Calculations on Sc₈CP₃S₄ (R3̄m, No. 166) with r²SCAN yield a DOS(E_F) of 0.33 per eV per atom. Calculations on Pd₂Si (Pnma, No. 62) with r²SCAN yield a DOS(E_F) of 0.19 per eV per atom. With r²SCAN, we obtain for Hf₄RhIr₂ (R3̄m, No. 166) a DOS(E_F) of 0.61 per eV per atom. With r²SCAN, we obtain for ScPtSi₃ (Cmmm, No. 65) a DOS(E_F) of 0.24 per eV per atom.